- beta-Ga2O3 (C2/m), Li on Ga's site next to a vacancy of O, charge +2, spin 1, on the Ga site with 4 O at a mean 1.84 Å and the O site with 3 Ga at a mean 1.91 Å, about Cs symmetry, nucleus: Ga with 6 O at 1.92 to 2.06 Å, 2.02 Å from the atom with the most spin, mean of 2 alike: r²SCAN on HSE06 geometries (remark: the isotropic part lacks core polarization; in a test radical the isotropic part was over 25% off the all-electron value) A_iso(⁶⁹Ga) -27.9 MHz, anisotropic part (A∥ − a_iso)/2 of the ⁶⁹Ga hyperfine interaction -0.30 MHz
- GaAs, defect pair of a Ga antisite on the As site and a Zn-on-Ga substitution (GaAs–ZnGa), charge 0, spin 1/2, about Cs symmetry, nucleus: Ga with 3 As at 2.42 to 2.47 Å and 1 Ga at 2.50 Å, 2.5 Å from the atom with the most spin, mean of 2 alike: r²SCAN on HSE06 geometries (remark: probably depends on the cell's size; the isotropic part lacks core polarization; in a test radical the isotropic part was over 25% off the all-electron value) A_iso(⁶⁹Ga) 146 MHz, anisotropic part (A∥ − a_iso)/2 of the ⁶⁹Ga hyperfine interaction 38.9 MHz
- GaN, defect pair of an Al-on-Ga substitution and a Mn-on-Ga substitution (AlGa–MnGa), charge +1, spin 3/2, about C1 symmetry, nucleus: Ga with 4 N at 1.94 to 2.00 Å, 3.2 Å from the atom with the most spin: r²SCAN on HSE06 geometries (remark: the isotropic part lacks core polarization; in a test radical the isotropic part was over 25% off the all-electron value) A_iso(⁶⁹Ga) 29.5 MHz, anisotropic part (A∥ − a_iso)/2 of the ⁶⁹Ga hyperfine interaction 1.59 MHz
- GaP, defect pair of a P vacancy defect and the H interstitial (Vac_P–H_i), charge +1, spin 1/2, about Cs symmetry, nucleus: Ga with 4 P at 2.36 Å, 3.86 Å from the atom with the most spin: r²SCAN on HSE06 geometries (remark: this charge is never the stable one; the isotropic part lacks core polarization; in a test radical the isotropic part was over 25% off the all-electron value) A_iso(⁶⁹Ga) 84.9 MHz, anisotropic part (A∥ − a_iso)/2 of the ⁶⁹Ga hyperfine interaction 5.44 MHz